Simulation summary

At the DFT (r2SCAN) level, Hf2Pt9Sb in P4/mmm shows a minimum hafnium–platinum bond distance d_min of 2.81 Å, a nearest-neighbour spacing d(Pt–Pt) of 2.81 Å and a minimum platinum–antimony bond distance d_min of 2.84 Å. At the DFT (r2SCAN) level, NbMo2Fe9 in R-3m shows a mean Bader basin volume V_Bader of Nb of 15.4 Å^3, a mean Bader basin volume V_Bader of Mo of 15.9 Å^3 and a mean Bader basin volume V_Bader of Fe of 12.1 Å^3. At the DFT (r2SCAN) level, CaYPt2 in Pmn21 shows a 400–700 nm absorption cross section per volume of a sphere in water in the small-particle limit of 15 μm²/μm³ and a 700–1350 nm absorption cross section per volume of a sphere in water in the small-particle limit of 6.0 μm²/μm³. At the DFT (r2SCAN) level, Mg3NiPd2 in P-3m1 shows a ΔEf of -0.49 eV atom⁻¹.